DFT (r2SCAN) predicts that monoclinic CN2Rb2 in C2/m, #12 has a density of 3.39 g/cm³, an energy above competing phases of -286 meV/atom and a cohesive energy of 4.30 eV/atom.

DFT (r2SCAN) gives rhombohedral O12TeTl6 in R-3, #148 a density of 9.91 g/cm³, an energy above competing phases of -26 meV/atom and a cohesive energy of 3.46 eV/atom.

DFT (r2SCAN) predicts that orthorhombic BO3Y in P212121, #19 has a density of 4.81 g/cm³, an energy above competing phases of 89 meV/atom and a cohesive energy of 7.06 eV/atom.

r2SCAN+rVV10 predicts that orthorhombic InO8Sb2Tl in Imm2, #44 has a density of 7.63 g/cm³ and a cohesive energy of 4.27 eV/atom.